First-principles data

When complex of one oxygen vacancy and 2 fluorine atoms near the a-HfO2/a-InGaZn4O7 interface (0.9 Å from interface 2 on the amorphous InGaZn4O7 side) is calculated with DFT (r2SCAN) (remark: one site in one model; a nearby site is lower; a lower state of another sort isn't counted; a lower structure may be missing; not checked against measurements), the binding energy (positive if bound) relative to 2 separate atoms of interstitial F 6.1 Å into the amorphous InGaZn4O7 (Fermi level at the VBM of amorphous InGaZn4O7) is 3.99 eV.